Computed values

N-decorated O vacancy near the interface of amorphous Hf0.5Zr0.5O2 on amorphous SiO2 (in the amorphous Hf0.5Zr0.5O2, 1.2 Å away from interface 1) was studied in HSE06 (remark: one site in one model; a metastable level; the defect moves or rebonds away from this site; includes a wider rearrangement of the stack; an unsure charge correction; this method missed its lab check), where its +4/+3 trap level above the valence band edge of amorphous Hf0.5Zr0.5O2 equals 2.41 eV.